We ran DFT (r2SCAN) on O7 Pa2 Rb2 Sr1 in I4/mmm, No. 139 and found that its oxygen 2p occupation number per atom is 4.8 and its oxygen 2p band centre (filled states only, valence band top at zero) is -1.89 eV.
We ran DFT (r2SCAN) on HoB$_2$ (holmium diboride) in P6/mmm, No. 191 and found that its holmium 5d occupation number per atom is 2.0, its DOS-weighted average of E − E$_F$ over occupied Ho 5d states is -2.95 eV, its boron 2p occupation number per atom is 2.4 and its DOS-weighted average of E − E$_F$ over occupied B 2p states is -3.01 eV.
When Cu2 Ge3 Sc2 in Cmcm, No. 63 is calculated with DFT (r2SCAN), the scandium 3d occupation number per atom is 2.0, the DOS-weighted average of E − E$_F$ over occupied Sc 3d states is -2.40 eV, the copper 3d occupation number per atom is 9.7, the DOS-weighted average of E − E$_F$ over occupied Cu 3d states is -3.97 eV, the germanium 4s occupation number per atom is 1.4 and the DOS-weighted average of E − E$_F$ over occupied Ge 4s states is -9.64 eV.
When As2 Mg1 Ni2 in C2/m, No. 12 is calculated with DFT (r2SCAN), the nickel 3d occupation number per atom is 8.9, the DOS-weighted average of E − E$_F$ over occupied Ni 3d states is -2.33 eV, the arsenic 4s occupation number per atom is 1.7, the DOS-weighted average of E − E$_F$ over occupied As 4s states is -12.12 eV, the arsenic 4p occupation number per atom is 3.9 and the DOS-weighted average of E − E$_F$ over occupied As 4p states is -4.73 eV.
We ran r2SCAN+rVV10 on C$_3$H$_8$N$_2$S$_2$ in P2$_1$/c, No. 14 and found that its carbon 2p occupation number per atom is 2.6, its carbon 2p band centre (filled states only, valence band top at zero) is -5.94 eV, its hydrogen 1s occupation number per atom is 0.6, its hydrogen 1s band centre (filled states only, valence band top at zero) is -6.84 eV, its nitrogen 2p occupation number per atom is 3.7 and its nitrogen 2p band centre (filled states only, valence band top at zero) is -7.31 eV.
When Rb3CeBi3S8 in R-3m is calculated with r2SCAN+rVV10, the rubidium 4p occupation number per atom is 6.0, the rubidium 4p band centre (filled states only, valence band top at zero) is -10.33 eV, the cerium 5d occupation number per atom is 2.1, the cerium 4f occupation number per atom is 1.0, the cerium 4f band centre (filled states only, valence band top at zero) is -0.74 eV and the bismuth 6s occupation number per atom is 2.0.
When Cu2 La3 Zn1 in P4/mmm, No. 123 is calculated with DFT (r2SCAN), the lanthanum 5d occupation number per atom is 2.5, the DOS-weighted average of E − E$_F$ over occupied La 5d states is -1.78 eV, the lanthanum 4f occupation number per atom is 0.2, the DOS-weighted average of E − E$_F$ over occupied La 4f states is -1.26 eV, the copper 3d occupation number per atom is 9.7 and the DOS-weighted average of E − E$_F$ over occupied Cu 3d states is -3.01 eV.
We ran DFT (r2SCAN) on Ga1 In2 Pd4 Sr1 in R$\bar{3}$m, No. 166 and found that its gallium 4s occupation number per atom is 1.1, its DOS-weighted average of E − E$_F$ over occupied Ga 4s states is -7.06 eV, its gallium 4p occupation number per atom is 2.1 and its DOS-weighted average of E − E$_F$ over occupied Ga 4p states is -4.12 eV.
We ran DFT (r2SCAN) on Au1 Ba6 Pd1 Pt1 in P$\bar{3}$1c, No. 163 and found that its gold 5d occupation number per atom is 9.9 and its DOS-weighted average of E − E$_F$ over occupied Au 5d states is -4.61 eV.
When Ti6PdAl3 in P21/m is calculated with DFT (r2SCAN), the titanium 3d occupation number per atom is 2.9, the DOS-weighted average of E − E$_F$ over occupied Ti 3d states is -1.31 eV, the palladium 4d occupation number per atom is 9.2, the DOS-weighted average of E − E$_F$ over occupied Pd 4d states is -3.64 eV, the aluminum 3p occupation number per atom is 2.5 and the DOS-weighted average of E − E$_F$ over occupied Al 3p states is -2.70 eV.
We ran r2SCAN+U on LiInNpCl6 in P-31c and found that its indium 5s occupation number per atom is 1.9, its indium 5s band centre (filled states only, valence band top at zero) is -1.72 eV, its indium 5p occupation number per atom is 0.6, its neptunium 6d occupation number per atom is 2.1, its neptunium 5f occupation number per atom is 3.8 and its neptunium 5f band centre (filled states only, valence band top at zero) is -1.67 eV.
When ordered CaPt$_2$In$_{0.5}$Al$_{1.5}$ in P$\bar{4}$m2, No. 115 is calculated with DFT (r2SCAN), the platinum 5d occupation number per atom is 9.2, the DOS-weighted average of E − E$_F$ over occupied Pt 5d states is -3.73 eV, the indium 5s occupation number per atom is 1.2, the DOS-weighted average of E − E$_F$ over occupied In 5s states is -6.22 eV, the indium 5p occupation number per atom is 2.3 and the DOS-weighted average of E − E$_F$ over occupied In 5p states is -3.61 eV.
When Ca1 Ge1 Ir1 in P2$_1$/c, No. 14 is calculated with DFT (r2SCAN), the iridium 5d occupation number per atom is 8.4, the DOS-weighted average of E − E$_F$ over occupied Ir 5d states is -2.49 eV, the germanium 4s occupation number per atom is 1.5, the DOS-weighted average of E − E$_F$ over occupied Ge 4s states is -9.09 eV, the germanium 4p occupation number per atom is 3.2 and the DOS-weighted average of E − E$_F$ over occupied Ge 4p states is -3.40 eV.
We ran DFT (r2SCAN) on Mg1 Nb4 Rh5 in P4/mmm, No. 123 and found that its niobium 4d occupation number per atom is 4.1, its DOS-weighted average of E − E$_F$ over occupied Nb 4d states is -2.54 eV, its rhodium 4d occupation number per atom is 8.3 and its DOS-weighted average of E − E$_F$ over occupied Rh 4d states is -2.88 eV.
We ran DFT (r2SCAN) on BaSrCa2Pt in P4/mmm and found that its barium 5p occupation number per atom is 6.0, its DOS-weighted average of E − E$_F$ over occupied Ba 5p states is -14.89 eV, its platinum 5d occupation number per atom is 9.6 and its DOS-weighted average of E − E$_F$ over occupied Pt 5d states is -2.95 eV.
When O8 Ta1 Te2 Y1 in Cmce, No. 64 is calculated with DFT (r2SCAN), the yttrium 4d occupation number per atom is 1.1, the yttrium 4d band centre (filled states only, valence band top at zero) is -3.68 eV, the tantalum 5d occupation number per atom is 2.3, the tantalum 5d band centre (filled states only, valence band top at zero) is -3.99 eV, the tellurium 5s occupation number per atom is 1.4 and the tellurium 5s band centre (filled states only, valence band top at zero) is -8.51 eV.